HfO2 (Pca21), vacancy of O, on the O site with 4 Hf neighbours at a mean 2.18 Å, net spin 0 μB at charge 0 and 1 μB at charge -1
functional: DFT-r2SCAN
remark: such values missed their lab check
relaxation energy (charge 0, from the geometry of charge -1): 0.81 eV
Huang Rhys factor (charge 0, from the geometry of charge -1): 24
effective phonon energy (charge 0, along the 0/-1 configuration coordinate): 26 meV
effective phonon energy (charge -1, along the 0/-1 configuration coordinate): 24 meV
emission width at 0 K (hole capture at charge -1): 0.46 eV

β-silicon nitride (#176), Sb(N), on the N site with 3 Si neighbours at a mean 1.74 Å, net spin 1 μB at charge +3 and 0 μB at charge +2, in a metastable form at charge +2
functional: DFT-HSE06
remark: it has rearranged away from the named sites; such values missed their lab check
relaxation energy (charge +3, from the geometry of charge +2): 0.79 eV
Huang Rhys factor (charge +3, from the geometry of charge +2): 19
effective phonon energy (charge +3, along the +3/+2 configuration coordinate): 33 meV
relaxation energy (charge +2, from the geometry of charge +3): 0.84 eV
Huang Rhys factor (charge +2, from the geometry of charge +3): 19
effective phonon energy (charge +2, along the +3/+2 configuration coordinate): 36 meV

alpha-quartz silica, Na(i), net spin 1 μB at charge 0 and 0 μB at charge -1, in a metastable form at charge -1
functional: DFT-r2SCAN
remark: one charge is never the lowest (negative U); such values missed their lab check
relaxation energy (charge 0, from the geometry of charge -1): 3.44 eV

gallium nitride, V(N)-Li(Ga) pair, net spin 1 μB at charge 0 and 0 μB at charge -1, in a metastable form at charge -1
functional: DD-r²SCAN
remark: one charge is never the lowest (negative U); such values missed their lab check
relaxation energy (charge 0, from the geometry of charge -1): 0.93 eV
Huang Rhys factor (charge 0, from the geometry of charge -1): 38
effective phonon energy (charge 0, along the 0/-1 configuration coordinate): 22 meV
relaxation energy (charge -1, from the geometry of charge 0): 1.04 eV
Huang Rhys factor (charge -1, from the geometry of charge 0): 38
effective phonon energy (charge -1, along the 0/-1 configuration coordinate): 25 meV